Computed values

* wurtzite AlN with Mg on 16.7% of the cation sites and Si on 16.7% of the cation sites, (0001) film at +1% biaxial strain, one quasi-random Al32Mg8Si8N48 cell, lowest unconstrained path found for polarization reversal in 48 formula units: DFT-r2SCAN (remark: not checked against measurements) switching barrier 86.4 meV per formula unit
* wurtzite Al₀.₇₅Sc₀.₂₅N alloyed with Si at 8.33% of the metal sites and C at 8.33% of the non-metal sites, no applied stress, one quasirandom Al₃₂Sc₁₂Si₄C₄N₄₄ supercell, lowest-energy route found for polarity inversion of 48 f.u., path unconstrained: DFT-r2SCAN (remark: not checked against measurements) switching barrier 83.1 meV per formula unit
* wurtzite Al₀.₆₇Sc₀.₃₃N alloyed with Zn at 4.17% of the metal sites and O at 4.17% of the non-metal sites, no applied stress, one quasirandom Al₃₀Sc₁₆Zn₂N₄₆O₂ supercell, lowest-energy route found for polarity inversion of 48 f.u., path unconstrained: DFT-PBEsol (remark: not checked against measurements) switching barrier 62.9 meV per formula unit
* polar orthorhombic Hf₀.₅Zr₀.₅O₂ (space group Pca2_1) with 3.12% of the cations replaced by Ca and 6.25% by Ta, fully relaxed, one Zr₁₅Hf₁₄Ta₂CaO₆₄ SQS, uniform switching through the tetragonal P4_2/nmc structure: r2SCAN+rVV10 (remark: not checked against measurements) switching barrier 55.7 meV per formula unit, energy of the reversed state relative to the start, with the dopants left in place -4.1 meV per formula unit, spontaneous polarization (half the charge switched along c) 54.0 μC/cm²